| formula | system | method | remark | result |
|---|---|---|---|---|
| thermal ALD of HfSi from the precursor HfCl4 with SiCl4 as second and H2 as third reactant on Si-terminated HfSi(210) (axes b < c < a) | doses: 10 Pa for 2 s then 100 Pa for 10 s then 100 Pa for 10 s, with 5 s purges | a mean-field microkinetic model on RPBE//rev-vdW-DF2 (worse than guessing on published processes) | this model missed its lab check; some by-products' volatility is assumed; no growth of HfSi; that may be false, as this functional puts deposition too far uphill | net Hf gain per ALD cycle at a substrate temperature of 400 °C 0.00 atoms/nm²; net Si gain per ALD cycle at a substrate temperature of 400 °C 0.00 atoms/nm² |
| thermal ALD of HfN on Hf/N-terminated HfN(100) from HfCpCl3, then NH3, then H2 | doses: 10 Pa for 2 s then 100 Pa for 10 s then 100 Pa for 10 s, with 5 s purges | a mean-field microkinetic model on RPBE//rev-vdW-DF2 (worse than guessing on published processes) | this model missed its lab check; the model lacks some of a nitride's states, so a lack of growth may be false; growth from the precursor alone may be false; the model has no sink for the precursor's carbon, so any that stays limits growth; no growth of HfN, with solid C favoured; that may be false, as this functional puts deposition too far uphill | net Hf gain per ALD cycle at a substrate temperature of 300 °C 0.00 atoms/nm²; net N gain per ALD cycle at a substrate temperature of 300 °C 0.00 atoms/nm² |